Computed values

Crystal	Method	Remark	Minimum adatom–Nb distance in the ground-state adsorption geometry [Å]	z_ad − z_top(clean) at the lowest-energy site [Å]	Bader charge at the preferred adsorption site [e]	Adatom spin moment magnitude (Hirshfeld) at the preferred adsorption site [μ_B]
single Mo adatom on a (1×1) Nb bilayer on Mo(110)	r2SCAN+rVV10	the added element's arrangement is assumed	2.43	1.73	-0.42	0.00
a single Mo adatom on Nb(100)	r2SCAN+rVV10	-	2.54	1.49	-0.74	0.00